First-principles data

A Ga atom (bonded to 4 O; 3.82 Å from the defect) at an O vacancy holding one H (charge -1; as H on metal; the missing O was bonded to 2 Ga and 1 Zn; nearest metals Ga at 1.5 Å, Ga at 1.5 Å, Zn at 2.1 Å, Zn at 3.5 Å and Zn at 3.6 Å) in amorphous In-Ga-Zn oxide (In:Ga:Zn = 1:4:1) was studied in HSE06 on r²SCAN geometries (remark: such values missed their lab check; a learned potential made the glass; metals trap two of the electrons, and in HSE06 such forms are almost never as stable as charge +1), where its quadrupole coupling C_Q of ⁷¹Ga equals 22.5 MHz.
A Ga atom (bonded to 4 O; 3.86 Å from the defect) at interstitial H (charge -1; as H on metal; nearest metals Ga at 1.5 Å, In at 2.5 Å, Ga at 2.8 Å, Ga at 2.9 Å and Ga at 3.2 Å) in amorphous oxide of In and Ga in the atomic ratio 1:5 was studied in HSE06 on r²SCAN geometries (remark: such values missed their lab check; a learned potential made the glass; usually not the lowest form at this charge), where its quadrupole coupling C_Q of ⁷¹Ga equals -22.9 MHz.
Within HSE06 on r²SCAN geometries, a Ga atom (bonded to 4 O; 2.65 Å from the defect) at interstitial H (charge -1; as a hydroxyl; nearest metals Ga at 2.3 Å, Ga at 2.5 Å, Ga at 2.5 Å, Ga at 2.6 Å and In at 3.0 Å) in amorphous oxide of In and Ga in the atomic ratio 1:2 (remark: such values missed their lab check; a learned potential made the glass; metals trap two of the electrons, and in HSE06 such forms are almost never as stable as charge +1; includes a lasting rearrangement of the glass; the sign means little, as η is near 1) is found to have a quadrupole coupling C_Q of ⁷¹Ga of -25.7 MHz.
Within HSE06 on r²SCAN geometries, a Ga atom (bonded to 5 O; 3.71 Å from the defect) at interstitial H (charge -1; as H on metal; nearest metals Ga at 1.6 Å, Ga at 1.8 Å, Ga at 2.8 Å, Ga at 2.8 Å and Ga at 3.0 Å) in amorphous Ga<sub>2</sub>O<sub>3</sub> (remark: such values missed their lab check; a learned potential made the glass; usually not the lowest form at this charge; includes a lasting rearrangement of the glass) is found to have a quadrupole coupling C_Q of ⁷¹Ga of -18.9 MHz.
Within r²SCAN with semicore states, a Ga atom (bonded to 5 O at 1.82 to 2.22 Å) in amorphous oxide of Ga and Zn in the atomic ratio 2:1 (defect-free, quenched sample 3) (remark: such values missed their lab check; a learned potential made the glass) is found to have a quadrupole coupling C_Q of ⁷¹Ga of -20.0 MHz.
A Ga atom (bonded to 4 O; 3.62 Å from the defect) at an O vacancy (charge +2; the missing O was bonded to 3 Ga; nearest metals Ga at 2.0 Å, Ga at 2.1 Å, Ga at 2.7 Å, Ga at 2.9 Å and Ga at 3.3 Å) in amorphous Ga-Zn oxide (Ga:Zn = 5:1) was studied in HSE06 on r²SCAN geometries (remark: such values missed their lab check; a learned potential made the glass; includes a lasting rearrangement of the glass), where its quadrupole coupling C_Q of ⁷¹Ga equals 21.3 MHz.
A Ga atom (bonded to 5 O; to 4 O without the defect; 3.95 Å from the defect) at an O vacancy holding one H (charge +1; as H on metal; the missing O was bonded to 3 In and 1 Ga; nearest metals In at 2.1 Å, In at 2.3 Å, In at 2.3 Å, Ga at 2.4 Å and Ga at 3.7 Å) in amorphous 3:2:1 indium-gallium-zinc oxide was studied in LAK on r²SCAN geometries (remark: such values missed their lab check; a learned potential made the glass), where its quadrupole coupling C_Q of ⁷¹Ga equals -8.0 MHz.
Within LAK on r²SCAN geometries, a Ga atom (bonded to 4 O; 3.26 Å from the defect) at an O vacancy holding one H (charge +1; as H on metal; the missing O was bonded to 2 In and 2 Zn; nearest metals Zn at 1.9 Å, Zn at 2.0 Å, In at 2.2 Å, In at 2.4 Å and Ga at 3.3 Å) in amorphous 5:1:3 indium-gallium-zinc oxide (remark: such values missed their lab check; a learned potential made the glass; the sign means little, as η is near 1) is found to have a quadrupole coupling C_Q of ⁷¹Ga of 21.4 MHz.
A Ga atom (bonded to 4 O and 1 H; to 5 O without the defect; 1.85 Å from the defect) at interstitial H (charge -1; as H on metal; nearest metals In at 1.8 Å, Ga at 1.9 Å, In at 2.5 Å, Zn at 2.6 Å and In at 3.2 Å) in amorphous 2:3:1 indium-gallium-zinc oxide was studied in HSE06 on r²SCAN geometries (remark: such values missed their lab check; a learned potential made the glass; usually not the lowest form at this charge), where its quadrupole coupling C_Q of ⁷¹Ga equals 28.3 MHz.
Within LAK on r²SCAN geometries, a Ga atom (bonded to 4 O at 1.80 to 1.88 Å) (the lower in coupling of 2 such) in amorphous oxide of Ga and Zn in the atomic ratio 1:1 (defect-free, quenched sample 7) (remark: such values missed their lab check; a learned potential made the glass) is found to have a quadrupole coupling C_Q of ⁷¹Ga of -19.2 MHz.
A Ga atom (bonded to 4 O; 3.89 Å from the defect) at interstitial H (charge -1; as H on metal; nearest metals In at 1.8 Å, In at 2.1 Å, In at 3.1 Å, Ga at 3.3 Å and Ga at 3.3 Å) in amorphous oxide of In and Ga in the atomic ratio 1:1 was studied in DFT-r2SCAN (remark: such values missed their lab check; a learned potential made the glass; usually not the lowest form at this charge; includes a lasting rearrangement of the glass; the sign means little, as η is near 1), where its quadrupole coupling C_Q of ⁷¹Ga equals 16.4 MHz and its field-gradient asymmetry η equals 0.94.
A Ga atom (bonded to 4 O; 3.05 Å from the defect) at interstitial H (charge +1; as a hydroxyl; nearest metals In at 2.7 Å, In at 2.8 Å, Zn at 2.8 Å, Zn at 2.8 Å and Ga at 3.1 Å) in amorphous 2:1:3 indium-gallium-zinc oxide was studied in HSE06 on r²SCAN geometries (remark: such values missed their lab check; a learned potential made the glass; includes a lasting rearrangement of the glass; the sign means little, as η is near 1), where its quadrupole coupling C_Q of ⁷¹Ga equals 13.2 MHz.
A Ga atom (bonded to 4 O; 3.53 Å from the defect) at an O vacancy (charge 0; the missing O was bonded to 1 In and 2 Ga; nearest metals Ga at 1.5 Å, In at 2.1 Å, Ga at 2.1 Å, In at 3.0 Å and In at 3.5 Å) in amorphous oxide of In and Ga in the atomic ratio 2:1 was studied in HSE06 on r²SCAN geometries (remark: such values missed their lab check; a learned potential made the glass; the sign means little, as η is near 1), where its quadrupole coupling C_Q of ⁷¹Ga equals 12.7 MHz.
A Ga atom (bonded to 4 O at 1.82 to 1.92 Å) in amorphous Ga-Zn oxide (Ga:Zn = 1:5) (defect-free, quenched sample 5) was studied in r²SCAN with semicore states (remark: such values missed their lab check; a learned potential made the glass), where its quadrupole coupling C_Q of ⁷¹Ga equals -23.6 MHz.
Within HSE06 on r²SCAN geometries, a Ga atom (bonded to 4 O; 3.98 Å from the defect) at an O vacancy (charge +2; the missing O was bonded to 4 Zn; nearest metals Zn at 1.9 Å, Zn at 2.1 Å, Zn at 2.4 Å, Zn at 3.0 Å and Zn at 3.3 Å) in amorphous Ga-Zn oxide (Ga:Zn = 1:2) (remark: such values missed their lab check; a learned potential made the glass) is found to have a quadrupole coupling C_Q of ⁷¹Ga of -11.9 MHz.
A Ga atom (bonded to 4 O; 3.91 Å from the defect) at an O vacancy holding one H (charge -1; as H on metal; the missing O was bonded to 2 In and 2 Zn; nearest metals Zn at 1.8 Å, Zn at 2.0 Å, In at 2.1 Å, In at 2.6 Å and Zn at 3.8 Å) in amorphous InGaZnO<sub>4</sub> was studied in DFT-r2SCAN (remark: such values missed their lab check; a learned potential made the glass; it may ionize in a larger cell; metals trap two of the electrons, and in HSE06 such forms are almost never as stable as charge +1), where its quadrupole coupling C_Q of ⁷¹Ga equals -12.1 MHz and its field-gradient asymmetry η equals 0.55.